DFT results

r²SCAN+rVV10 gives Cs<sub>2</sub>TiSe<sub>4</sub> (#12) a modulus of elasticity in shear of 6 GPa and an elastic modulus (E) of 15 GPa.
r²SCAN+rVV10 predicts that Sb<sub>4</sub>O<sub>5</sub>I<sub>2</sub> (#14) has a modulus of elasticity in shear of 19 GPa and an elastic modulus (E) of 48 GPa.